| Crystal | Space group | System | Theory | Remark | Result | lab value |
|---|---|---|---|---|---|---|
| La2NiPd | Amm2 | no spin | r2SCAN meta-GGA | - | rigidity modulus 15 GPa; Young's modulus 42 GPa | - |
| ThNbSCl7 | P-1, No. 2 | - | r²SCAN+rVV10 | - | net magnetization 0.0 μB per atom | - |
| ε-FeSi | P213 | - | r2SCAN meta-GGA | the magnetic order is undecided | maximum atomic magnetic moment μ_max 1.20 μB; saturation magnetic polarisation Js 0.56 T; absolute DOS spin polarization at EF 82 % | FeSi (phase not stated): saturation moment per atom = 0.1 μB (5 K, disordered alloy, per Fe atom, magnetisation measurements) |
| BeIn2Te4 | I-4 | - | optB88-vdW | - | E_form -0.3 eV atom⁻¹ | - |